LaY2Ga6 intermetallic (No. 166)
functional: BEEF-vdW
formation enthalpy: -0.64 eV/atom

Mg2Pd2In3 (C2/m)
functional: OFR2
remark: doubtful: it includes the strain energy of another functional's geometry
formation enthalpy: -0.43 eV/atom

Cr2Co3Ni3 intermetallic (No. 69)
functional: vdW-DF-cx
remark: doubtful: it includes the strain energy of another functional's geometry
formation enthalpy: 0.00 eV/atom

strontium platinum aluminum silicide SrPtAl2Si (No. 107)
functional: DFT-PBEsol
formation enthalpy: -0.79 eV/atom

HfSe2TaTe2 (No. 10), 2D form, 1 layer
functional: r2SCAN+rVV10+SOC
remark: doubtful: it includes the strain energy of another functional's geometry
formation enthalpy: -0.84 eV/atom

Fe5Co3Ni2 intermetallic (No. 12)
functional: SCAN+rVV10
remark: doubtful: it includes the strain energy of another functional's geometry
formation enthalpy: -0.16 eV/atom

Ni5Pt3Sn8 intermetallic (No. 12)
functional: PET-OMat-S (machine-learned potential)
formation enthalpy: -0.37 eV/atom

Br4Pb6Se3Te (No. 1)
functional: DFT-PBEsol
formation enthalpy: -0.69 eV/atom

tetragonal AgCl2Cs
functional: PET-OMAD-S (machine-learned potential)
formation enthalpy: -1.25 eV/atom

GeS4Se4Sn3 (No. 6), 2D form, 1 layer
functional: r2SCAN+D3(BJ)
formation enthalpy: -0.36 eV/atom

calcium nickel sulfide Ca4NiS6 (No. 167)
functional: DFT (r2SCAN)
formation enthalpy: -1.72 eV/atom

Pd3Ge4 (R-3m)
functional: DFT (LDA)
remark: doubtful: it includes the strain energy of another functional's geometry
formation enthalpy: -0.28 eV/atom

Al2MgPdPt2Zr3 (No. 38)
functional: r2SCAN+SOC
remark: doubtful: it includes the strain energy of another functional's geometry
formation enthalpy: -0.93 eV/atom

Nb6PtAl intermetallic (No. 200)
functional: hybrid DFT (HSE06)
remark: doubtful: it includes the strain energy of another functional's geometry
formation enthalpy: -0.40 eV/atom

BaH3In3Sn3Sr2 (No. 146)
functional: RPA@r2SCAN
formation enthalpy: -0.46 eV/atom

Mo2Co3Pt4 (C2/m)
functional: PET-OMat-S (machine-learned potential)
formation enthalpy: -0.18 eV/atom

WPd4Au (Pmmm)
functional: r2SCAN+D3(BJ)-ATM+SOC
remark: doubtful: it includes the strain energy of another functional's geometry
formation enthalpy: -0.08 eV/atom

Ca4Mg3 (R-3)
functional: hybrid DFT (HSE06)
remark: doubtful: it includes the strain energy of another functional's geometry
formation enthalpy: -0.04 eV/atom

cadmium zinc oxide CdZn3O4 (No. 121)
functional: DFT-PBEsol
formation enthalpy: -1.34 eV/atom

TiIr4Al5 intermetallic (No. 123)
functional: r2SCAN-L
remark: doubtful: it includes the strain energy of another functional's geometry
formation enthalpy: -0.87 eV/atom

Co2MoRh3RuTa (No. 6)
functional: hybrid DFT (HSE06)
formation enthalpy: -0.15 eV/atom

LiNa2PSe4 (No. 82)
functional: PBEsol+D3(BJ)
remark: doubtful: it includes the strain energy of another functional's geometry
formation enthalpy: -0.71 eV/atom

TaCo (P63/mmc)
functional: r2SCAN+rVV10
formation enthalpy: -0.12 eV/atom

Co2Ga2Ge (P-3m1)
functional: hybrid DFT (HSE06)
remark: doubtful: it includes the strain energy of another functional's geometry
formation enthalpy: -0.03 eV/atom